Computed values

- BaF2 [Fm-3m, #225], fluorite phase, (001)[100] shear deformation with the remaining strain components free to relax: r2SCAN (remark: past the first instability in r2SCAN) interatomic distance of the F-F neighbours stretched most by the load at 31.5% strain in shear 3.522 angstrom, interatomic distance of the F-F neighbours stretched most by the load at 35% strain in shear 3.558 angstrom, interatomic distance of the F-F neighbours stretched most by the load at 38.5% strain in shear 3.598 angstrom, interatomic distance of the F-F neighbours stretched most by the load at 42% strain in shear 3.633 angstrom, interatomic distance of the F-F neighbours stretched most by the load at 45.5% strain in shear 3.677 angstrom